## a parallel bilayer of WSe2 in AbA AbA stacking, under a vertical pressure of 2 GPa, sites lettered from the bottom, anions in capitals
HSE06-D3(BJ) on r2SCAN+rVV10 geometries results
remark: not checked against measurements; sensitive to the layer spacing, which this method didn't relax
enthalpy relative to AbA BcB stacking: 210.91 meV per unit cell

## a parallel bilayer of H-MoTe2 midway between AbA BcB and AbA CaC stacking, under a vertical pressure of 8 GPa, sites lettered from the bottom, anions in capitals
HSE06-D3(BJ) on r2SCAN+rVV10 geometries results
remark: not checked against measurements; sensitive to the layer spacing, which this method didn't relax
enthalpy relative to AbA BcB stacking: 125.52 meV per unit cell